- SbSI (Pnma), +1.5% shear strain between [010] and [100]: DFT-LDA (remark: doubtful) direction-averaged hole mass m_h (harmonic mean) 0.452 mₑ
- W2MoO9 (Cmmm), +2.25% shear strain between [001] and [010]: DFT (PBEsol) elastic strain energy 1.363 meV/atom, stress in shear 1.294 GPa
- NbTiCrN3 (P3m1), (0001) biaxial strain, ε = -2%: PET-OMat-S (machine-learned potential) V/N 9.6 Å³/atom
- Heusler Ni2MnGe, at 2.5 GPa: DFT (PBE) V/N 12.1 Å³/atom
- Pd9Pt2Mn (P-3m1), same cell size and shape as MnPt2Ni9: r2SCAN meta-GGA (remark: doubtful) density of states N(E) averaged over approximately E_F ± 0.4 eV 0.939 states/eV per atom, spin polarisation near the Fermi level 0.52 %
- ZnCdSe2 (P-3m1): rev-vdW-DF2 wavenumber of the lowest-lying optical phonon at the Brillouin zone centre (negative if imaginary) 18.93 cm⁻¹
- Ni3Mn3AsP2 (P-6), (0001) biaxial strain, ε = -2.4%: rev-vdW-DF2 density of states N(E) averaged over approximately E_F ± 0.2 eV 0.561 states/eV per atom, spin polarisation near the Fermi level -55.70 %, maximum site-projected spin moment 2.223 Bohr magnetons
- In3BP2As2 (Pm): PBE+D3 (remark: doubtful: it includes the strain energy of another functional's geometry) E_form 0.04 eV per atom